First-principles data

| formula | system | method | remark | result |
|---|---|---|---|---|
| MFM capacitor at V = 0 (film: Pca21 HfO2 (001), both electrodes: TiN (111) with Ti termination) | 10 cation planes thick, rock-salt TiN strained to fit the film, abrupt single-domain model, polarization counted from cubic fluorite, planes counted from the interface that the polarization points away from | r2SCAN+rVV10 | not checked against measurements | density of states at the Fermi level in cation plane 7 0.00011 per eV per cation; density of states at the Fermi level in cation plane 8 0.0015 per eV per cation; density of states at the Fermi level in cation plane 9 0.019 per eV per cation; density of states at the Fermi level in cation plane 10 0.29 per eV per cation |
| shorted capacitor of tetragonal (P4mm) PbTiO3 (001) on SrO-ended SrRuO3(001) and under Al(001) | 17 cation planes thick, ending in TiO2, cubic perovskite SrRuO3 and fcc Al strained to fit the film, abrupt single-domain model, polarized away from the top interface, planes counted from the interface that the polarization points away from | r2SCAN+rVV10 | not checked against measurements; an electrode reconstructed | density of states at the Fermi level in cation plane 7 0.22 per eV per cation; density of states at the Fermi level in cation plane 8 0.0024 per eV per cation; density of states at the Fermi level in cation plane 9 0.21 per eV per cation; density of states at the Fermi level in cation plane 10 0.0028 per eV per cation; density of states at the Fermi level in cation plane 11 0.27 per eV per cation; density of states at the Fermi level in cation plane 12 0.0040 per eV per cation |
| MFM capacitor at V = 0 (film: Pca21 ZrO2 (001), both electrodes: Pt (110)) | 8 cation planes thick, fcc Pt strained to fit the film, abrupt single-domain model, polarization counted from cubic fluorite, polarized from bottom to top, with one O moved from the film's outermost layer into the electrode at the top interface, one per 80 Å², neutral cell, planes counted from the interface that the polarization points away from | r2SCAN+rVV10 | not checked against measurements; the electrode is strained by up to 5.3%; an electrode reconstructed; the defect may be spread over several sites | density of states at the Fermi level in cation plane 7 0.0031 per eV per cation; density of states at the Fermi level in cation plane 8 0.039 per eV per cation |
| MFM capacitor at V = 0 (film: Pca21 Hf0.5Zr0.5O2 (001), both electrodes: Mo (110)) | 8 cation planes thick, ordered alloy, bcc Mo strained to fit the film, abrupt single-domain model, polarization counted from cubic fluorite, with Zr in place of all the outermost cations at its top interface, polarized away from the top interface, planes counted from the interface that the polarization points away from | r2SCAN+rVV10 | not checked against measurements | density of states at the Fermi level in cation plane 7 0.0071 per eV per cation; density of states at the Fermi level in cation plane 8 0.14 per eV per cation |
| capacitor at V = 0 (film: wurtzite Al0.86B0.14N (0001), both electrodes: TaN (111) with N termination) | 8 cation planes thick, ordered alloy with zigzag chains of the rarer cation, rock-salt TaN strained to fit the film, single domain, planes counted from the interface that the polarization points away from | r2SCAN+rVV10 | not checked against measurements; an electrode reconstructed; an interface reacted | density of states at the Fermi level in cation plane 7 0.00097 per eV per cation; density of states at the Fermi level in cation plane 8 0.0044 per eV per cation |
| ferroelectric orthorhombic (Pca2_1) Hf0.5Zr0.5O2(001) sandwiched between RuAl(110) electrodes under short-circuit conditions | 8 cation planes thick, ordered alloy, CsCl-type RuAl strained to fit the film, abrupt single-domain model, polarization counted from cubic fluorite, with 1/2 F added for each outermost cation at its top interface, polarized toward the top interface, planes counted from the interface that the polarization points away from | r2SCAN+rVV10 | not checked against measurements | density of states at the Fermi level in cation plane 7 0.0038 per eV per cation; density of states at the Fermi level in cation plane 8 0.095 per eV per cation |
| metal–ferroelectric–metal stack (P4mm PbZr0.5Ti0.5O3 (001) film, TiC (001) electrodes, short-circuited) | 17 cation planes thick, ending in PbO, ordered alloy, rock-salt TiC strained to fit the film, abrupt single-domain model, planes counted from the interface that the polarization points away from | r2SCAN+rVV10 | not checked against measurements; the electrode is strained by up to 7.7% | density of states at the Fermi level in cation plane 7 3.7e-07 per eV per cation; density of states at the Fermi level in cation plane 8 1.6e-07 per eV per cation; density of states at the Fermi level in cation plane 9 1.5e-06 per eV per cation; density of states at the Fermi level in cation plane 10 2.3e-06 per eV per cation; density of states at the Fermi level in cation plane 11 2.4e-05 per eV per cation; density of states at the Fermi level in cation plane 12 0.00012 per eV per cation |
| MFM capacitor at V = 0 (film: Pca21 HfO2 (001), both electrodes: Ru (0001)) | 8 cation planes thick, hcp Ru strained to fit the film, abrupt single-domain model, polarization counted from cubic fluorite, polarized from bottom to top, with one O moved from the film's outermost layer into the electrode at the bottom interface, one per 79 Å², neutral cell, planes counted from the interface that the polarization points away from | r2SCAN+rVV10 | not checked against measurements; the electrode is strained by up to 6.4%; the moved atom left the layer that it was put in | density of states at the Fermi level in cation plane 7 0.0060 per eV per cation; density of states at the Fermi level in cation plane 8 0.14 per eV per cation |
| MFM capacitor at 0 V (ferroelectric: tetragonal P4mm PbTiO3 (001), both electrodes: Au (001)) | 16 cation planes thick, ending in TiO2 below and PbO above, fcc Au strained to fit the film, abrupt single-domain model, polarized toward the top interface, reached by spontaneous reversal from the opposite polarity, planes counted from the interface that the polarization points away from | r2SCAN+rVV10 | not checked against measurements; the electrode is strained by up to 5.7% | density of states at the Fermi level in cation plane 7 5.7e-06 per eV per cation; density of states at the Fermi level in cation plane 8 4.5e-06 per eV per cation; density of states at the Fermi level in cation plane 9 2.1e-06 per eV per cation; density of states at the Fermi level in cation plane 10 3.6e-05 per eV per cation; density of states at the Fermi level in cation plane 11 4.9e-05 per eV per cation; density of states at the Fermi level in cation plane 12 0.00038 per eV per cation |
| a shorted capacitor of tetragonal (P4mm) BaTiO3 (001) on SrO-ended SrRuO3(001) and under TiN(001) | 17 cation planes thick, ending in TiO2, cubic perovskite SrRuO3 and rock-salt TiN strained to fit the film, abrupt single-domain model, polarized away from the top interface, planes counted from the interface that the polarization points away from | r2SCAN+rVV10 | not checked against measurements; the top electrode is strained by up to 6.1% | density of states at the Fermi level in cation plane 7 0.0011 per eV per cation; density of states at the Fermi level in cation plane 8 1.5e-05 per eV per cation; density of states at the Fermi level in cation plane 9 0.00095 per eV per cation; density of states at the Fermi level in cation plane 10 1.2e-05 per eV per cation; density of states at the Fermi level in cation plane 11 0.00078 per eV per cation; density of states at the Fermi level in cation plane 12 1.1e-05 per eV per cation |
| MFM capacitor at V = 0 (film: Pca21 ZrO2 (001), both electrodes: TiB2 (0001) with B termination) | 8 cation planes thick, AlB2-type TiB2 strained to fit the film, abrupt single-domain model, polarization counted from cubic fluorite, planes counted from the interface that the polarization points away from | r2SCAN+rVV10 | not checked against measurements | density of states at the Fermi level in cation plane 7 0.0034 per eV per cation; density of states at the Fermi level in cation plane 8 0.074 per eV per cation |
| a shorted capacitor of polar (Pca21) ZrO2 (001) between Al(110) electrodes | 8 cation planes thick, fcc Al strained to fit the film, abrupt single-domain model, polarization counted from cubic fluorite, polarized from bottom to top, with one O moved from the film's outermost layer into the electrode at the bottom interface, one per 80 Å², neutral cell, planes counted from the interface that the polarization points away from | r2SCAN+rVV10 | not checked against measurements; the electrode is strained by up to 6.5%; an electrode reconstructed | density of states at the Fermi level in cation plane 7 0.026 per eV per cation; density of states at the Fermi level in cation plane 8 0.20 per eV per cation |
| wurtzite Al0.67Sc0.33N(0001) capacitor with short-circuited Pt(111) electrodes | 8 cation planes thick, ordered alloy with zigzag chains of the rarer cation, fcc Pt strained to fit the film, abrupt single-domain model, with Al in place of the metal of the electrode's first plane at its top interface, polarized away from the top interface, planes counted from the interface that the polarization points away from | r2SCAN+rVV10 | not checked against measurements; an electrode reconstructed | density of states at the Fermi level in cation plane 7 0.013 per eV per cation; density of states at the Fermi level in cation plane 8 0.020 per eV per cation |
| shorted capacitor of tetragonal (P4mm) BaTiO3 (001) on SrO-ended SrRuO3(001) and under Pd(001) | 17 cation planes thick, ending in TiO2, cubic perovskite SrRuO3 and fcc Pd strained to fit the film, abrupt single-domain model, polarized away from the top interface, planes counted from the interface that the polarization points away from | r2SCAN+rVV10 | not checked against measurements | density of states at the Fermi level in cation plane 7 2.6e-05 per eV per cation; density of states at the Fermi level in cation plane 8 3.2e-07 per eV per cation; density of states at the Fermi level in cation plane 9 4.7e-06 per eV per cation; density of states at the Fermi level in cation plane 10 1.7e-07 per eV per cation; density of states at the Fermi level in cation plane 11 2.9e-05 per eV per cation; density of states at the Fermi level in cation plane 12 1.9e-06 per eV per cation |